crystal	case	method	remark	zinc-67 quadrupolar coupling C_Q [MHz]
a-InGaZnO4 (cooling rate 3 K/ps)	Zn atom (bonded to 4 O at 1.93 to 2.00 Å), quenched structure 7, no defects	LAK on r2SCAN geometries	such values missed their lab check; a learned potential made the glass	-11.8